According to r2SCAN, BaCu₅Ge₃ [Cmcm] has a density of 7.30 g/cm³, an energy above competing phases of 25 meV/atom, a cohesive energy of 3.89 eV/atom and a states at Fermi level of 0.33 per eV per atom.